Computed values

We ran optB88-vdW//rev-vdW-DF2 on the dissociation of adsorbed BH$_2$ into adsorbed BH and H on Rh(100) (remark: the same calculation in rev-vdW-DF2 missed its lab check) and found that its activation energy from the adsorbed reactant is 0.09 eV.

When the reaction Ir(acac)(CO)2* → Ir(CH3C(O)CC(CH3)O)(CO)2* + H* on Ir(111) precovered with 15.5 Zn per nm² (1.61 nm² cell, acac: acetylacetonate) is calculated with RPBE//rev-vdW-DF2 (remark: the reactant is unbound in this method, so this means little), the activation energy from the adsorbed reactant is 3.78 eV.

We ran r²SCAN+rVV10//rev-vdW-DF2 on the reaction SiH2I2* → SiHI2* + H* on Ni/Si-terminated NiSi(111) precovered with 1.9 dmap per nm² (1.54 nm² cell, dmap: 1-dimethylamino-2-propoxide) (remark: the same calculation in rev-vdW-DF2 missed its lab check on clean surfaces' barriers; the layer has a lower arrangement that the search missed) and found that its activation energy from the adsorbed reactant is 0.06 eV and its transition-state energy referenced to the vapour-phase reactant is -0.96 eV.

We ran optB88-vdW//rev-vdW-DF2 on the loss of one Cl atom from adsorbed RuCl2(CO)3 to the Ru(0001) surface, leaving RuCl(CO)3* and Cl*, at a CH3 precoverage of 3.9 per nm² (slab cell with a surface area of 1.02 nm²) (remark: the same calculation in rev-vdW-DF2 missed its lab check on clean surfaces' barriers; it may split as it lands) and found that its activation energy from the adsorbed reactant is 0.11 eV.

We ran RPBE//rev-vdW-DF2 on the elementary step *SiCl$_3$I → *SiCl$_3$ + *I on tetragonal-phase MoSi$_2$(110) with mixed Mo/Si termination and found that its activation energy from the adsorbed reactant is 0.28 eV and its transition-state energy referenced to the vapour-phase reactant is -0.48 eV.

When (CH$_3$)$_3$CNH$_2$* → CH$_3$C(CH$_2$)(CH$_3$)NH$_2$* + H* on Mo(110) precovered with 1.7 C$_6$H$_6$/nm² (surface cell area 1.75 nm²) is calculated with rev-vdW-DF2 (remark: this method missed its lab check on clean surfaces' barriers), the activation energy from the adsorbed reactant is 0.59 eV.

We ran optB88-vdW//rev-vdW-DF2 on the reaction Co(CO)3(NO)* → Co(CO)3* + NO* on Co/Si-terminated CoSi(100) precovered with 4.3 I per nm² (1.17 nm² cell) (remark: the same calculation in rev-vdW-DF2 missed its lab check on clean surfaces' barriers; the surface itself rearranges; an adsorbed state may be short-lived) and found that its activation energy from the adsorbed reactant is 0.57 eV.

When the reaction ZrCp2* → Zr(cyclo[CCHCHCHCH])(Cp)* + H* on Al-terminated D023-ZrAl3(110) is calculated with r²SCAN+rVV10//rev-vdW-DF2 (remark: the same calculation in rev-vdW-DF2 missed its lab check), the activation energy from the adsorbed reactant is 0.97 eV.

When the reaction Sc(Me-amd)Cp2* → Sc(cyclo[CCHCHCHCH])(Me-amd)(Cp)* + H* on Al/Sc-terminated Al3Sc(111) precovered with 6.9 CH3 per nm² (2.03 nm² cell, Me-amd: N,N'-dimethylacetamidinate) is calculated with rev-vdW-DF2 (remark: this method missed its lab check on clean surfaces' barriers), the activation energy from the adsorbed reactant is 1.96 eV and the transition-state energy referenced to the vapour-phase reactant is 1.28 eV.

When the decomposition of SiH$_3$Cl* to SiH$_2$Cl* + H* over silicon-terminated NbSi$_2$(10$\bar{1}$2) with preadsorbed bromine (6.5 atoms/nm²) (surface cell area 1.53 nm²) is calculated with RPBE//rev-vdW-DF2 (remark: the surface itself rearranges; the layer rearranges into a higher form than its reference, and a lower one may exist; getting through the layer probably has a higher barrier; the reactant is unbound in this method, so this means little), the activation energy from the adsorbed reactant is 1.37 eV.

When dissociation of adsorbed NiI$_2$ into NiI* and I* on Al-terminated NiAl(100) is calculated with rev-vdW-DF2 (remark: this method missed its lab check), the activation energy from the adsorbed reactant is 0.03 eV.

When C$_2$H$_2$(ad) → CHC(ad) + H(ad) on Al/Rh-terminated RhAl(110) precovered with 15.8 × 10¹⁴ Al atoms/cm² (surface cell area 1.01 nm²) is calculated with RPBE//rev-vdW-DF2 (remark: the surface itself rearranges), the activation energy from the adsorbed reactant is 1.60 eV, the transition-state energy referenced to the vapour-phase reactant is 0.50 eV and the transition-state destabilization relative to the clean surface, both energies referenced to the gas (positive = less stable) is 0.68 eV.

When the reaction Mo(CH3C(CH2)(CH3)N)((CH3)3CN)(N(CH3)2)2* → Mo((CH3)3CN)(N(CH3)2)2* + CH3C(CH2)(CH3)N* on Si-terminated Mo5Si3(110) is calculated with r²SCAN+rVV10//rev-vdW-DF2 (remark: the same calculation in rev-vdW-DF2 missed its lab check), the activation energy from the adsorbed reactant is 1.14 eV.

When the reaction Cu(hfac)2* → Cu(hfac)* + hfac* on Al-terminated θ-CuAl2(001) precovered with 1.6 CH3CH(CH2)CH3 per nm² (1.83 nm² cell, hfac: hexafluoroacetylacetonate) is calculated with optB88-vdW//rev-vdW-DF2 (remark: the same calculation in rev-vdW-DF2 missed its lab check on clean surfaces' barriers; the surface itself rearranges; an adsorbed state may be short-lived; it may split as it lands; the layer has a lower arrangement that the search missed; the saddle has no imaginary mode on a rigid slab; the top lies below the separated reactants or products), the activation energy from the adsorbed reactant is -0.01 eV.

We ran rev-vdW-DF2 on the reaction Ti(N(CH3)2)2(HCl)N* → Ti(N(CH3)2)2N* + HCl* on N/Ti-terminated TiN(100) (remark: this method missed its lab check; only an estimate, as no saddle converged; a reactant or product has no intact minimum) and found that its activation energy from the adsorbed reactant is 0.54 eV.

When the reaction Al(C2H5)(Cp)* → Al(Cp)* + C2H5* on Al/Ru-terminated RuAl(110) is calculated with optB88-vdW//rev-vdW-DF2 (remark: the same calculation in rev-vdW-DF2 missed its lab check; an adsorbate's ring lies on the surface, and has nearly left its metal), the activation energy from the adsorbed reactant is 0.53 eV.